Computed values

a-InGaZnO4 at a low density of 5.24 g/cm³, Zn atom (bonded to 5 O at 1.96 to 2.16 Å), pristine, quenched model 2
functional: r²SCAN
remark: such values missed their lab check; a learned potential made the glass
⁶⁷Zn quadrupolar coupling constant C_Q: 12.2 MHz
quadrupolar asymmetry: 0.69

Mo2NiB2 (space group Immm), r2SCAN structure, axes a < b < c
functional: r2SCAN + Boltzmann transport with a constant mean free path
remark: this method missed its lab check; the bands' parts of the mean Hall coefficient nearly cancel, so unequal scattering could change even its sign
Hall carrier density at 295 K from the absolute value of the average Hall coefficient: 8.40 ×10²² cm⁻³
Hall mobility per nm of mean free path at 295 K: 0.436 cm²/Vs

interstitial O2 molecule in a-InGaO with In:Ga = 1:2, at a void-edge site hosting molecular O2 (S = 1) at q = 0, neither O coordinated to a metal
functional: r²SCAN
remark: a learned potential made the glass; not checked against measurements, and a related check on crystals missed; one site in one model
effective correlation energy U: 0.67 eV

SiI3N(CH3)2_ads → SiI2N(CH3)2_ads + I_ads on silicon-terminated Mo3Si(110)
functional: RPBE//rev-vdW-DF2
remark: DFT didn't follow the whole path; the top lies below the separated reactants or products
apparent activation barrier, referenced to the gas-phase reactant: 0.29 eV

F occupying the oxygen site in amorphous 4:1:1 In-Ga-Zn oxide, charge -1, as a fluoride ion, with two electrons trapped near it, with F bonded to In at 2.10 Å, In at 2.28 Å
functional: r²SCAN
remark: a learned potential made the glass; the ion has left its site, so it's more like an interstitial near a neutral vacancy; in a larger cell the conduction band may take its electrons
highest harmonic vibrational frequency of the defect atoms (host fixed): 366 cm⁻¹
Bader partial charge on that fluorine: -0.79 e

CeF6²⁻ ion in water solution, singlet state, octahedral geometry
functional: B3LYP-D4/C-PCM with no outer waters
Ce-F distance: 2.181 Å

Al(C2H5)F2 adsorbed on Al-terminated Al3Ta(110)
functional: RPBE//rev-vdW-DF2
remark: the same calculation in rev-vdW-DF2 missed its lab check on binding energies
G_ads (harmonic), 10 Pa, 200 °C: 0.04 eV
G_ads (harmonic), 10 Pa, 300 °C: 0.32 eV
G_ads (harmonic), 10 Pa, 400 °C: 0.60 eV

Y2Si2O7 glass, reaction Y-O + HF → Y-F + H-O of one molecule with one Y-O bond, single representative site, r(Y–O) = 2.22 Å, 7 O on the attacked Y, 1 Si + 2 Y on the leaving O, angles to the bond 100°/131°
functional: r2SCAN on r2SCAN+rVV10 geometries
remark: the same calculation in r2SCAN+rVV10 missed its lab check on reaction energies; a learned potential made the glass; other bonds change too; the search is unsure in glasses with a metal; the molecule falls apart with no barrier; the attacked bond doesn't fully break
energy of the product minus that of the free molecule plus the empty glass: -0.44 eV

amorphous oxide with a metal composition of In:Ga:Zn = 3:1:2, O atom (bonded to 1 In and 3 Zn; 3.02 Å from the defect) at an O vacancy (charge 0; the missing O was bonded to 1 In, 1 Ga and 2 Zn; nearest metals Ga at 1.7 Å, In at 1.9 Å, Zn at 2.4 Å, Zn at 2.9 Å and Zn at 2.9 Å)
functional: r²SCAN
remark: not checked against measurements; a learned potential made the glass; includes a lasting rearrangement of the glass; with the core hole its sign may differ
initial-state O 1s core-level binding energy shift relative to the O average in the defect-free film: 0.46 eV
initial-state O 1s core-level shift (CLS) from the same atom's binding energy in the pristine structure: 0.29 eV

Si0.5Ge0.5(100)-(2×1), with one Cl on each dimer atom, AsH3 adsorbed, 1.22 nm² cell, gas at 10 Pa
functional: transition-state theory on HSE06-D3(BJ)//r2SCAN+rVV10
remark: not checked against measurements; one random arrangement of the alloy
log₁₀ of the equilibrium fractional surface coverage of the undissociated molecule at 250 °C, reactions excluded: -8.4

monoclinic ordered Ga0.125Al0.875N (space group Cm), tungsten substitutional on gallium (W_Ga), atomically ordered alloy, growth limit most favourable to defect formation, tungsten and gallium chemical potentials of 0 and -0.27 eV, respectively, measured from the elements
functional: r2SCAN with HSE06 band edges
remark: not checked against measurements
defect formation energy ΔHD,q (q = +2, EF = EV): -1.89 eV
defect formation energy ΔHD,q (q = +1, EF = EV): 0.38 eV
defect formation energy ΔHD,q (q = 0, EF = EV): 4.43 eV
defect formation energy ΔHD,q (q = -1, EF = EV): 9.15 eV
defect formation energy ΔHD,q (q = -2, EF = EV): 14.17 eV
formation energy for EF in the middle of the band gap: 2.99 eV

P replacing Al at the coincidence interface between NiAl(110) and Ru(0001), interfacial solute density of one atom per 0.93 nm², 8:15 surface cells in coincidence at 30°, ruthenium layer strained by -0.2% and -2.2%
functional: r²SCAN
remark: this method missed its lab check; an idealized interface, with no sites tried inside the Ru; the conductor would break within itself first
Rice-Wang strengthening energy per solute atom (positive = strengthening, negative = embrittling), solute remaining on the Ru surface: -0.02 eV
work of separation with solute minus that without, per area (solute on the Ru side of the fracture): 0.00 J/m2

the gas-phase dissociative electron attachment e⁻ + Hf(iPr)(OMe)3 → Hf(iPr)(OMe)2⁻ + OCH3
functional: ωB97M-V//ωB97X-D3(BJ)
remark: not checked against measurements
reaction threshold energy from thermochemistry at 0 K: 5.02 eV

polar orthorhombic (Pca21) HfO2 with Ce on 12.5% of the cation sites, stress-free, one quasi-random Hf28Ce4O64 cell, single domain, axis 1 the long one and 3 along the polarization as counted from fluorite
functional: PBEsol
remark: not checked against measurements
e33: -1.47 C/m2
e31: -1.39 C/m2
e32: -1.30 C/m2
e15: -0.16 C/m2
e24: 0.68 C/m2

gaseous Al(Me-amd), name: (N,N'-dimethylacetamidinato)aluminium
functional: ωB97M-V//ωB97X-D3(BJ)
Al 3s character of the orbital vacated on vertical ionization: 51 %
Al 3p character of the orbital vacated on vertical ionization: 24 %
N 2p character of the orbital vacated on vertical ionization: 14 %
r_rms of the orbital vacated on vertical ionisation: 1.9 Å

polar Pca2₁ phase of Hf0.5Zr0.5O2 with 6.25 cat.% La and compensating vacancies on 1.56% of O sites, (111) film, -2% biaxial strain, Hf15Zr15La2O63 SQS cell, single domain, axis 1 = long axis, axis 3 ∥ P (fluorite reference)
functional: r²SCAN
remark: not checked against measurements
elastic constant C11: 377 GPa
elastic constant C22: 377 GPa
elastic constant C33: 384 GPa
elastic constant C23: 131 GPa
elastic constant C13: 125 GPa
elastic constant C12: 153 GPa

single gas-phase pair of neutral N and Se atoms, lowest-energy state found, with respect to the isolated atoms
functional: scalar-relativistic MP2
remark: not checked against measurements; less sure, as one determinant describes the pair poorly
interaction energy at a separation of 0.6 Å: 287.2 eV

rock salt Al0.67Sc0.33N with Ti on 6.25% of the cation sites and compensating vacancies on 2.08% of the cation sites, stress-free, one quasi-random Al28Sc16Ti3N48 cell
functional: HSE06 on r2SCAN+rVV10 geometries
remark: this method missed its lab check
calculated energy gap (counting any defect levels): 1.75 eV

fluorinated monoclinic HfO2(-111), with 18.3 F per nm², reaction Hf* + 4 F* + HCOOH(g) → Hf vacancy + HfF3(HCOO)(g) + HF(g) at a top Hf atom (originally bonded to already come out onto the surface, 6.3 Å from its site, and has 6 F), in a rebuilt form of the surface, 1.31 nm² cell
functional: HSE06-D3(BJ)//r2SCAN+rVV10
remark: r2SCAN+rVV10 missed its lab check on which materials etch; the surface has many rebuilt forms, and lower ones may exist; the surface is metastable, as it has a lower form
net reaction energy per atom removed: 2.84 eV

dissociative electron attachment to gas-phase RuOF2 yielding F⁻ and RuOF
functional: PBE0-D3(BJ)//ωB97X-D3(BJ)
remark: not checked against measurements; a ground state's spin is unsure
reaction threshold energy from thermochemistry at 0 K: 0.96 eV

monoclinic (P21/c) HfO2 with Lu on 12.5% of the cation sites and Ta on 12.5% of the cation sites, stress-free, one quasi-random Hf24Lu4Ta4O64 cell
functional: LDA
remark: not checked against measurements
average high-frequency dielectric constant ε∞: 5.08

hydroxylated monoclinic ZrO2(-111), with 4.5 bridging OH per nm², after replacing 4.5 OH per nm² by F, reaction OH(surface) + HF(g) → F(surface) + H2O(g), cell area 1.33 nm²
functional: HSE06//r2SCAN+rVV10
remark: not checked against measurements
mean ΔE_rxn from zero up to this coverage: -0.50 eV
mean reaction energy between 3.0 nm⁻² and this coverage: -0.44 eV

gaseous CF3CH2I, name: 1,1,1-trifluoro-2-iodoethane
functional: PBE0-D3(BJ)//ωB97X-D3(BJ)
IP_vert: 9.84 eV
first adiabatic ionization energy: 9.74 eV

La-doped, O-deficient Pca2_1 HfO2 with La on 6.25% of cation sites and O vacancies on 1.56% (charge-compensating) plus 3.12% (uncompensated) of the O sites, fully relaxed, single Hf30La2O61 SQS
functional: r2SCAN+rVV10
cell volume normalized per cation site: 33.54 Å³
mean polar displacement of the anions from their fluorite sites: 0.279 Å

dissociation of adsorbed CH3NC(CH3)NCHO into adsorbed CH3NC(CH3)NCO and H on Cu(111)
functional: harmonic transition-state theory on optB88-vdW//rev-vdW-DF2
remark: the same calculation in rev-vdW-DF2 missed its lab check on barriers
200 °C forward rate constant, log10(k/s⁻¹): 1.1
300 °C forward rate constant, log10(k/s⁻¹): 3.3
400 °C forward rate constant, log10(k/s⁻¹): 4.9
log10(k_rev/s⁻¹) at 300 °C, per site at unit coverages: 8.6

reaction CH2CHCH2* + O* → CH2CCH2* + OH* on the Ru(0001) surface
functional: harmonic transition-state theory on rev-vdW-DF2
remark: this method missed its lab check on barriers
base-10 logarithm of the per-site forward rate constant in s⁻¹ at 200 °C and unit coverages: -2.3
base-10 logarithm of the per-site forward rate constant in s⁻¹ at 300 °C and unit coverages: 0.5
base-10 logarithm of the per-site forward rate constant in s⁻¹ at 400 °C and unit coverages: 2.4
log10(k_rev/s⁻¹) at 300 °C, per site at unit coverages: 5.4

reaction CH2CHCH2* + O* → CH2CCH2* + OH* on the Mo(111) surface
functional: RPBE//rev-vdW-DF2
activation barrier from reactants adsorbed at infinite separation: 1.22 eV

Al–Gd co-doped polar o-phase ZrO2 (Pca2_1) with Al on 6.25% and Gd on 6.25% of cation sites, compensated by vacancies on 3.12% of O sites, fully relaxed, single Zr28Al2Gd2O62 SQS
functional: r²SCAN
remark: a more distorted form of the stress-free polar phase is lower
mean static k value at fixed strain: 26.5
static relative permittivity εr along the long axis a at constant strain: 20.5
static dielectric constant along b at fixed strain: 28.8
polar-axis (c) static dielectric constant, strain-clamped: 30.4

amorphous Si3N4 with 4.3×10¹⁴ cm⁻² NH2 and 4.3×10¹⁴ cm⁻² NH, inhibitor layer of acetylacetone (enol) (bound by Hacac + NH2* → C5H7O2* + NH3), supercell area of 1.16 nm²
functional: ωB97M-V//r2SCAN+rVV10
remark: r2SCAN+rVV10 missed its lab check on layers' densities and losses; one patch of a glass that a learned potential made; the slab has a lower form; this layer may not form
differential reaction energy per molecule between coverages of 0 and 0.9 nm⁻²: -0.58 eV
differential reaction energy per molecule between coverages of 0.9 and 1.7 nm⁻²: -0.47 eV
differential reaction energy per molecule between coverages of 1.7 and 2.6 nm⁻²: -0.60 eV
differential reaction energy per molecule between coverages of 2.6 and 3.4 nm⁻²: -0.29 eV
differential reaction energy per molecule between coverages of 3.4 and 4.3 nm⁻²: 1.76 eV

an N dangling bond (backed by three Ga) near the interface of SiO2 on the polar faces of GaN, 0.9 Å into the GaN from interface 2, the N face, (000-1), of GaN against SiO2, total charge 0, reaction: N• + H2 → N-H + H
functional: HSE06 + transition-state theory with a kT/h prefactor
remark: one path at one site in one model; a higher saddle may be missing; not checked against measurements
log10 of the zero-point-energy-corrected forward reaction frequency in Hz (s⁻¹) at 125 °C: -1.8
log10 of the zero-point-energy-corrected forward reaction frequency in Hz (s⁻¹) at 400 °C: 4.5
log10 kr (s⁻¹, ZPE-corrected, T = 125 °C): -7.3
log10 kr (s⁻¹, ZPE-corrected, T = 400 °C): 1.2

germanium (space group Fd-3m) substitutionally doped with antimony to 6.8×10²⁰ atoms/cm³ (1.56 atomic percent), periodic neutral impurities, r2SCAN lattice of the undoped host
functional: r²SCAN
remark: rough, as the carriers share unlike valleys
mean Δa/a0 (free cell): 0.424 %
linear lattice strain per unit dopant concentration: 6.21 Å³

CH3CHCH2* ⟶ CH3CHCH* + H* at the Al-terminated (110) facet of γ-phase TiAl
functional: r2SCAN+rVV10//rev-vdW-DF2
remark: the same calculation in rev-vdW-DF2 missed its lab check; the slab's lower magnetic state isn't used
forward activation barrier from the adsorbed reactant: 0.53 eV
apparent activation barrier, referenced to the gas-phase reactant: 0.08 eV